Computed values

Formula	Space group	Theory	Remark	Result
tetragonal ZrV2Ga4	I4/mmm, no. 139	r²SCAN	metallic, and in good metals electrons carry most of the heat	electron thermal conductivity ke at 300 K (WF law) 19 W/(m K); K/μ 1.32; longitudinal wave speed cL 5.91 km s⁻¹; sound velocity vT (shear mode) 3.63 km s⁻¹; mean acoustic wave velocity 4.00 km s⁻¹; Debye temperature (ΘD) 478 K; κ_min 1.2 W/(m K)
Ti4Nb5In2	C2/m	r²SCAN	-	electric field gradient Vzz at In 7.77 ×10²¹ V/m²; quadrupole asymmetry parameter for indium 0.42; size of the In NMR quadrupolar coupling CQ 145 MHz; In NQR frequency ν_NQR (highest line) 23.8 MHz
rhombohedral Ba4SrLa3Te8	R-3m, no. 166	r²SCAN+rVV10	-	spectral position of the reflectivity minimum 720 nm; dip reflectance 8 %
orthorhombic NiGe	Pnma	r²SCAN	-	elastic constant C11 232 GPa; elastic constant C12 147 GPa; elastic constant C13 108 GPa; elastic constant C22 201 GPa; elastic constant C23 110 GPa; elastic constant C33 194 GPa
orthorhombic Sc3P2	Pnma, no. 62	r²SCAN	-	interband ε2 at 0.5 eV 56; interband ε2 at 0.75 eV 33; interband ε2 at 1 eV 20; interband ε2 at 1.25 eV 15; interband ε2 at 1.5 eV 13; interband ε2 at 2 eV 6.6
orthorhombic In3PTe3	Pmn21, no. 31	r²SCAN+rVV10	-	normalized first moment of the occupied Te 5s projected density of states about the VBM -11.32 eV; tellurium 5p occupation number per atom 4.3; normalized first moment of the occupied Te 5p projected density of states about the VBM -2.82 eV
Tl3SbS4	P-1	r²SCAN+rVV10	-	computed smallest direct gap 1.75 eV; computed Eg (with SOC) 1.48 eV
AgAu2AlTe4	I-42m	r²SCAN+rVV10	-	interband ε2 at 3 eV 3.6; interband ε2 at 5 eV 9.8
SrTaAsO6	P312	r²SCAN	-	shear modulus G 51.0 GPa; Young's modulus of elasticity 133 GPa; Poisson's ratio (μ) 0.30; density ρ 6.00 g/cm3; bulk modulus under hydrostatic loading 99.5 GPa; universal anisotropy 1.4
orthorhombic CuCNH2S2	P212121, no. 19	r²SCAN	-	ΔHf -0.14 eV atom⁻¹
tetragonal Ca8Al	I4/mmm, no. 139	r²SCAN	-	avg. Bader vol. (Ca) 33.7 Å^3; avg. Bader vol. (Al) 69.0 Å^3
monoclinic Y5Ni2	C2/c, no. 15	r²SCAN	-	shear modulus G 17.9 GPa; Young's modulus of elasticity 48.4 GPa; Poisson's ratio (μ) 0.35; density ρ 5.20 g/cm3; bulk modulus under hydrostatic loading 54.8 GPa; universal anisotropy 1.1
triclinic Ti2VO3(PO4)	P1, no. 1	r²SCAN+U	-	site-averaged V spin moment (incl. induced contributions) 3 Bohr magnetons
orthorhombic Ca5In2	Ibam, no. 72	r²SCAN	-	⟨q_Bader⟩(Ca) 1.23 e; ⟨q_Bader⟩(In) -3.07 e
orthorhombic TiV2Mn	Immm, no. 71	r²SCAN	-	mean atomic volume 13.2 Å³ per atom
trigonal ZrPd3In2	P-3m1, no. 164	r²SCAN	-	K0 143 GPa